Calculated properties

Calculations on Ni4Ru [No. 166] with DFT-PBEsol yield a formation energy per atom of 0.11 eV per atom.

Calculations on Ga4As2PSb [No. 82] with PET-OMat-S (machine-learned potential) yield a formation energy per atom of -0.28 eV per atom.